Y4CoSn8 (Pmm2)
functional: r2SCAN meta-GGA
C$_{11}$: 133 GPa
C$_{12}$: 47.0 GPa
C$_{13}$: 39.7 GPa
C$_{22}$: 121 GPa
C$_{23}$: 45.5 GPa
C$_{33}$: 88.1 GPa

Sr6SeS5 (C2/m)
functional: r2SCAN+rVV10
C$_{44}$: 44.0 GPa
C$_{55}$: 44.0 GPa
C$_{66}$: 35.2 GPa
C$_{15}$: -12.4 GPa
C$_{25}$: 12.3 GPa
C$_{35}$: 0.0 GPa

V$_5$WSi$_2$ (P-4m2)
functional: r2SCAN meta-GGA
C$_{11}$: 378 GPa
C$_{12}$: 143 GPa
C$_{13}$: 142 GPa
C$_{33}$: 390 GPa
C$_{44}$: 104 GPa
C$_{66}$: 97.2 GPa

ZrGaSn (Cmcm)
functional: r2SCAN meta-GGA
C$_{11}$: 164 GPa
C$_{12}$: 68.6 GPa
C$_{13}$: 85.2 GPa
C$_{22}$: 138 GPa
C$_{23}$: 46.2 GPa
C$_{33}$: 186 GPa

Ni$_5$Te$_2$O$_{12}$ (C2)
functional: r2SCAN+U
C$_{46}$: -6.2 GPa

C18H12ClCu2N4O2 (Ama2)
functional: r2SCAN+rVV10
C$_{11}$: 122 GPa
C$_{12}$: 10.8 GPa
C$_{13}$: 20.8 GPa
C$_{22}$: 15.7 GPa
C$_{23}$: 10.0 GPa
C$_{33}$: 35.1 GPa

ReNClF$_5$ (P2$_1$/m)
functional: r2SCAN+rVV10
C$_{11}$: 32.1 GPa
C$_{12}$: 2.7 GPa
C$_{13}$: 23.6 GPa
C$_{22}$: 33.6 GPa
C$_{23}$: 1.6 GPa
C$_{33}$: 46.7 GPa

Sr3Pt4In2 (C2/m)
functional: r2SCAN meta-GGA
C$_{46}$: 4.3 GPa

Hf$_2$RhAu$_3$ (P4mm)
functional: r2SCAN meta-GGA
C$_{11}$: 201 GPa
C$_{12}$: 189 GPa
C$_{13}$: 133 GPa
C$_{33}$: 309 GPa
C$_{44}$: 69.1 GPa
C$_{66}$: 119 GPa

PtGeS$_4$ (P2/m)
functional: r2SCAN+rVV10
C$_{11}$: 201 GPa
C$_{12}$: 46.5 GPa
C$_{13}$: 16.9 GPa
C$_{22}$: 182 GPa
C$_{23}$: 18.4 GPa
C$_{33}$: 29.0 GPa

Hf$_4$MnSb$_2$ (I4/mcm)
functional: r2SCAN meta-GGA
C$_{11}$: 160 GPa
C$_{12}$: 52.2 GPa
C$_{13}$: 46.3 GPa
C$_{33}$: 190 GPa
C$_{44}$: 42.4 GPa
C$_{66}$: 71.9 GPa

CuTaNbTe$_4$ (Pm)
functional: r2SCAN meta-GGA
C$_{44}$: 36.7 GPa
C$_{55}$: 23.8 GPa
C$_{66}$: 39.5 GPa
C$_{15}$: 3.0 GPa
C$_{25}$: -3.7 GPa
C$_{35}$: -6.1 GPa

La$_2$Rh$_3$AuGe$_4$ (P-4m2)
functional: r2SCAN meta-GGA
C$_{11}$: 183 GPa
C$_{12}$: 78.7 GPa
C$_{13}$: 119 GPa
C$_{33}$: 180 GPa
C$_{44}$: 51.4 GPa
C$_{66}$: 3.0 GPa

ScHfTe$_4$ (P2/m)
functional: r2SCAN+rVV10
C$_{44}$: 24.4 GPa
C$_{55}$: 10.1 GPa
C$_{66}$: 10.0 GPa
C$_{15}$: 0.2 GPa
C$_{25}$: -3.9 GPa
C$_{35}$: 3.8 GPa

Mg7Rh2Sn2 (Immm)
functional: r2SCAN meta-GGA
C$_{55}$: 46.8 GPa
C$_{66}$: 26.8 GPa

YCu11Ga (C2/m)
functional: r2SCAN meta-GGA
C$_{46}$: -2.7 GPa